crystal  case  functional  remark  quadrupole coupling C_Q of ¹¹⁵In [MHz]
amorphous indium gallium oxide with an atomic In:Ga ratio of 1:2  In atom (bonded to 5 O at 2.06 to 2.21 Å), defect-free, melt-quenched sample 3  HSE06 on r2SCAN geometries  such values missed their lab check, which had only other elements; a learned potential made the glass  -124